Simulation summary

## tetragonal Ti₃ZnIn₂ (P4/mmm)
DFT-r2SCAN results
resistivity times mean free path along worst axis: 88.6 ×10⁻¹⁶ Ω m²
spin polarisation of current: 5 %

## V2MoIn (P4/mmm)
DFT-r2SCAN results
resistivity times mean free path along worst axis: 75.8 ×10⁻¹⁶ Ω m²

## orthorhombic Ba₃Au₄Sb₄ (Immm)
r2SCAN+rVV10 results
resistivity times mean free path along worst axis: 56.9 ×10⁻¹⁶ Ω m²

## LaZn2Al (Cmcm)
DFT-r2SCAN results
resistivity times mean free path along worst axis: 34.9 ×10⁻¹⁶ Ω m²

## Zr2SiAs3 (P-4m2)
DFT-r2SCAN results
resistivity times mean free path along worst axis: 90.0 ×10⁻¹⁶ Ω m²

## tetragonal CaPb (P4/mmm)
DFT-r2SCAN results
resistivity times mean free path along worst axis: 40.0 ×10⁻¹⁶ Ω m²

## tetragonal MnNiRh₆ (P4/mmm)
DFT-r2SCAN results
resistivity times mean free path along worst axis: 8.42 ×10⁻¹⁶ Ω m²

## Sc8InAl2 (Immm)
DFT-r2SCAN results
resistivity times mean free path along worst axis: 104 ×10⁻¹⁶ Ω m²